Calculated properties

FePdNi$_2$ (#160) was studied in r2SCAN+rVV10, where its net magnetic moment μ equals 1.21 μB/atom.